DFT results

WNbSi4 (space group #38) ((010)-plane biaxial strain: -1.2%) was studied in DFT-r2SCAN, where its a equals 4.000 angstrom, its length of lattice vector b equals 3.337 angstrom, its unit cell dimension c equals 12.62 angstrom, its ρ_calc equals 7.668 g/cm³, its average nearest-neighbor distance equals 2.576 angstrom and its shortest Si nearest-neighbour distance equals 2.544 angstrom. Li4NH (space group I41/a) was studied in DFT-PBE, where its E_f equals -0.41 eV/atom. TaHfSi4 (space group #51) was studied in DFT-PBE, where its atomic volume equals 15.8 Å^3/atom. Within DFT-PBE, Al8Co4Tb (space group #139) is found to have an atomic volume of 14.3 Å^3/atom.